Within GGA-PBEsol, a (010)-oriented surface of orthorhombic La3Pt2NiZnSn2 [Amm2, orthorhombic] (12.9 Å thick film) (remark: doubtful: the average over energy may be far from the value at the Fermi level itself, and can even change the other way) is found to have a density of states within about 0.2 eV of the Fermi level of 0.707 states/eV per atom. A (11-20)-oriented surface of trigonal Hf2TaC2N [P3m1, trigonal] (9.6 Å thick film) was studied in r²SCAN+SOC, where its density of states within about 0.2 eV of the Fermi level equals 0.324 states/eV per atom. Within GGA-PBEsol, the (110) surface of Cu2STe [I-42d] (5.8 Å film) is found to have a density of states within about 0.2 eV of the Fermi level of 0.664 states/eV per atom. Within r²SCAN, a (100)-oriented surface of tetragonal Mn2Zr2CGe2 [I4/mmm, tetragonal] (7.6 Å thick film) is found to have a density of states within about 0.2 eV of the Fermi level of 0.533 states/eV per atom, a spin polarisation near the Fermi level of -13.22 % and a largest spin moment on one atom of 3.773 μB. A (100)-oriented surface of tetragonal AuSn5Sb4 [I4/mmm, tetragonal] (6.4 Å thick film) was studied in r²SCAN (remark: doubtful), where its density of states within about 0.2 eV of the Fermi level equals 0.426 states/eV per atom. The (010) surface of In2AlSb3 [Pmmn] (11.7 Å film) was studied in r²SCAN-L (remark: doubtful), where its density of states within about 0.2 eV of the Fermi level equals 0.336 states/eV per atom. Within HSE, a (100)-oriented surface of orthorhombic MgPtPd4 [Cmmm, orthorhombic] (7.8 Å thick film) is found to have a density of states within about 0.2 eV of the Fermi level of 0.652 states/eV per atom. The (100) surface of Pd4Ge [Cmmm] (6.0 Å film) was studied in GGA-PBEsol (remark: doubtful), where its density of states within about 0.2 eV of the Fermi level equals 0.554 states/eV per atom.